We ran DD-RSH-CAM on the Ga_Ca defect in Ca5Ga6O14 [Cmc21, no. 36] (Wyckoff site 8b, x = 0.16, y = 0.4, z = 0.5) (remark: further charges may be stable) and found that its (−/+) charge transition level above the VBM is 5.47 eV and its (−/+) charge transition level below the CBM is 1.33 eV.